First-principles data

We ran LDA on cesium hafnium oxide (Cs4HfO4) (space group C2/m, #12) and found that its electron effective mass m* is 0.57 m0.

When the Ti-Pd-Cu compound Ti4PdCu (space group P4/mmm, #123) is calculated with r²SCAN, the average volume per atom is 15.6 Å^3/atom.

When NbMn2Fe (space group P4/mmm) is calculated with HSE06, the mean density of states in a window of roughly ±0.2 eV centred on E_F is 0.463 states/eV per atom, the spin polarization near the Fermi level is -26.42 % and the maximum spin magnetic moment on a single atom is 3.237 μB.

We ran r²SCAN on Ru6Cd5P (space group Immm) (at 10 GPa) and found that its mean density of states in a window of roughly ±0.4 eV centred on E_F is 0.787 states/eV per atom, its spin polarization near the Fermi level is -19.22 % and its maximum spin magnetic moment on a single atom is 1.078 μB.

We ran HSE06 on the V-Pd-Au compound VPd2Au (space group Cmcm, #63) (remark: not the ground state; doubtful) and found that its relative total energy (P4/mmm phase taken as zero) is -177.3 meV atom⁻¹.

When lead strontium titanium oxide (PbSrTi2O6) (space group P4/mmm, #123) (at 6 GPa) is calculated with PBEsol, the average volume per atom is 11.6 Å^3/atom.

We ran PET-OMAD-S+D3(BJ) (machine-learned potential) on ScSiS3 (space group P-31m, #162) and found that its E_f is -1.37 eV/atom.

We ran PBEsol on magnesium indium nitride (MgIn2N) (space group P63/mmc, #194) (remark: doubtful) and found that its mean density of states in a window of roughly ±0.2 eV centred on E_F is 0.230 states/eV per atom.

When the Zr-Cr-Ir-Rh compound Zr4Cr2IrRh (space group P4/mmm, #123) is calculated with PBEsol+SOC, the total magnetic moment per atom is 0.21 Bohr magnetons per atom.

When RhCo4RuMoTa (space group Amm2, #38) (+3% uniaxial strain along [100]) is calculated with PBEsol, the mean density of states in a window of roughly ±0.2 eV centred on E_F is 0.829 states/eV per atom, the energy relative to the unstrained structure is 15.13 meV atom⁻¹ and the uniaxial stress σ (positive in tension) is 12.98 GPa.

When the La-Au-Sn compound La3Au2Sn4 (space group C2/m, #12) is calculated with PBEsol, the E_f is -0.80 eV/atom.

We ran PET-MAD-S 1.6 (machine-learned potential) on Zr6GeSb2 (space group P-62c, #190) and found that its bulk modulus is 116 GPa.